DFT results

Task: estimate the r²SCAN+rVV10 result for Cs₆CaS₄ in P6₃mc.
Answer: vibrational free energy (50 K) 17 meV/atom, vibrational free energy (100 K) 8 meV/atom, vibrational free energy (200 K) -25 meV/atom, vibrational free energy (298 K) -69 meV/atom, vibrational free energy (600 K) -249 meV/atom and vibrational free energy (1000 K) -548 meV/atom

Task: estimate the DFT (r2SCAN) result for BaGeTeO₆ in P6̄c2.
Answer: vibrational free energy (50 K) 72 meV/atom, vibrational free energy (100 K) 70 meV/atom, vibrational free energy (200 K) 61 meV/atom, vibrational free energy (298 K) 44 meV/atom, vibrational free energy (600 K) -40 meV/atom and vibrational free energy (1000 K) -206 meV/atom

Task: estimate the r²SCAN+U result for SrFe₂(SO₃)₄ in P2/m.
Answer: vibrational free energy (50 K) 78 meV/atom, vibrational free energy (100 K) 76 meV/atom, vibrational free energy (200 K) 67 meV/atom, vibrational free energy (298 K) 51 meV/atom, vibrational free energy (600 K) -32 meV/atom and vibrational free energy (1000 K) -196 meV/atom

Task: estimate the r²SCAN+rVV10 result for Mg₃MnTe₄ in P4̄m2.
Answer: vibrational free energy (50 K) 27 meV/atom, vibrational free energy (100 K) 20 meV/atom, vibrational free energy (200 K) -4 meV/atom, vibrational free energy (298 K) -40 meV/atom, vibrational free energy (600 K) -192 meV/atom and vibrational free energy (1000 K) -454 meV/atom

Q: What does r²SCAN+rVV10 give for indium(I) sulfide (In₂S) in P31m?
A: The vibrational free energy (50 K) is 17 meV/atom, the vibrational free energy (100 K) is 8 meV/atom, the vibrational free energy (200 K) is -24 meV/atom, the vibrational free energy (298 K) is -68 meV/atom, the vibrational free energy (600 K) is -246 meV/atom and the vibrational free energy (1000 K) is -543 meV/atom.

Task: estimate the DFT (r2SCAN) result for strontium hafnate (SrHfO₃) in R3̄.
Answer: vibrational free energy (50 K) 58 meV/atom, vibrational free energy (100 K) 56 meV/atom, vibrational free energy (200 K) 44 meV/atom, vibrational free energy (298 K) 25 meV/atom, vibrational free energy (600 K) -73 meV/atom and vibrational free energy (1000 K) -259 meV/atom

Task: estimate the DFT (r2SCAN) result for CuMg(SeO3)2 in C2/m.
Answer: vibrational free energy (50 K) 68 meV/atom, vibrational free energy (100 K) 67 meV/atom, vibrational free energy (200 K) 57 meV/atom, vibrational free energy (298 K) 39 meV/atom, vibrational free energy (600 K) -50 meV/atom and vibrational free energy (1000 K) -222 meV/atom

Task: estimate the DFT (r2SCAN) result for In₄Sn₃O₁₂ in P1.
Answer: vibrational free energy (50 K) 64 meV/atom, vibrational free energy (100 K) 63 meV/atom, vibrational free energy (200 K) 53 meV/atom, vibrational free energy (298 K) 36 meV/atom, vibrational free energy (600 K) -52 meV/atom and vibrational free energy (1000 K) -225 meV/atom

Q: What does DFT (r2SCAN) give for zirconium silicon sulfide (ZrSiS) in P4/nmm?
A: The vibrational free energy (50 K) is 48 meV/atom, the vibrational free energy (100 K) is 46 meV/atom, the vibrational free energy (200 K) is 36 meV/atom, the vibrational free energy (298 K) is 17 meV/atom, the vibrational free energy (600 K) is -82 meV/atom and the vibrational free energy (1000 K) is -271 meV/atom.

Q: What does DFT (r2SCAN) give for arsenopyrite-type FeAsTe?
A: The vibrational free energy (50 K) is 38 meV/atom, the vibrational free energy (100 K) is 36 meV/atom, the vibrational free energy (200 K) is 21 meV/atom, the vibrational free energy (298 K) is -3 meV/atom, the vibrational free energy (600 K) is -120 meV/atom and the vibrational free energy (1000 K) is -334 meV/atom.

Task: estimate the r²SCAN+U result for CaTiF5 in C2/c.
Answer: vibrational free energy (50 K) 50 meV/atom, vibrational free energy (100 K) 48 meV/atom, vibrational free energy (200 K) 35 meV/atom, vibrational free energy (298 K) 13 meV/atom, vibrational free energy (600 K) -93 meV/atom and vibrational free energy (1000 K) -290 meV/atom

Q: What does DFT (r2SCAN) give for M'-terbium tantalate?
A: The vibrational free energy (50 K) is 67 meV/atom, the vibrational free energy (100 K) is 65 meV/atom, the vibrational free energy (200 K) is 56 meV/atom, the vibrational free energy (298 K) is 39 meV/atom, the vibrational free energy (600 K) is -49 meV/atom and the vibrational free energy (1000 K) is -221 meV/atom.